First-principles data

formula, space group, system, method, remark, result
NiO, R-3m, "Cr atom occupying a Ni lattice site (Cr_Ni), 1 out of 14", WC, "doubtful: the moment doesn't fit the electron count, so bands are partly filled on this k-mesh", total magnetization of the cell 1.559 μB; largest local spin magnetic moment μ_spin 2.558 μB
Ge3Si3N8, P-6, "O atom occupying a N lattice site (O_N) (next to 3 Si), 1 out of 16", SCAN, doubtful, total magnetization of the cell 0.495 μB; largest local spin magnetic moment μ_spin 0.025 μB
tetragonal TiPbO3, P4mm, "Ga atom occupying a Pb lattice site (Ga_Pb), 25% Ga doping", DFT (PBEsol), -, total magnetization of the cell 1 μB
AlSb, F-43m, "neutral Sb vacancy, 32-atom cell", mBJ, doubtful, total magnetization of the cell 0.370 μB; largest local spin magnetic moment μ_spin 0.014 μB
Mg2CdZnS4, I-42m, "Mn substituting for Zn, under +1.2% of biaxial strain in the (001) plane, 1 in 4", DFT (LDA), -, total magnetization of the cell 5 μB; largest local spin magnetic moment μ_spin 4.302 μB
Sr6AlGaN6, P-6, "neutral N vacancy (next to 1 Ga), 28-atom cell", r2SCAN+rVV10, "doubtful: the moment doesn't fit the electron count, so bands are partly filled on this k-mesh", total magnetization of the cell 0.778 μB; largest local spin magnetic moment μ_spin 0.028 μB
BeK4PAs, R3m, "neutral Be-on-P antisite (Be_P), calculated in a cell of 28 atoms", DFT (PBE), doubtful, total magnetization of the cell 3 μB; largest local spin magnetic moment μ_spin 0.400 μB
MnK2S2, Ibam, "Br atom occupying a S lattice site (Br_S), 12.5% Br doping", RPBE, -, total magnetization of the cell 19 μB; largest local spin magnetic moment μ_spin 4.379 μB
NbPO5, P4/nmm, "Ge atom occupying a P lattice site (Ge_P), 1 out of 4", mBJ, -, total magnetization of the cell 1 μB; largest local spin magnetic moment μ_spin 0.099 μB
ZnCdS2, P3m1, "As atom occupying a S lattice site (As_S) (site 1 of 6), 5.56% As doping", hybrid DFT (HSE06), doubtful, total magnetization of the cell 0.000 μB; largest local spin magnetic moment μ_spin 0.000 μB
Mg4ZnO5, C2/m, "As substituting for O (next to 5 Mg and 1 Zn), 1 in 15", LAK, -, total magnetization of the cell 1 μB; largest local spin magnetic moment μ_spin 0.370 μB
Cd5Mg3Se2Te6, Cm, "As atom occupying a Te lattice site (As_Te) (site 6 of 6), 1 out of 18", DFT (r2SCAN), doubtful, total magnetization of the cell 0.234 μB; largest local spin magnetic moment μ_spin 0.046 μB